With r²SCAN+rVV10, we obtain for rock-salt magnesium selenide (Fm-3m) a computed band gap E_g of 2.5 eV. Measurements on MgSe (zincblende, F-43m) find a band gap of 4.0 eV.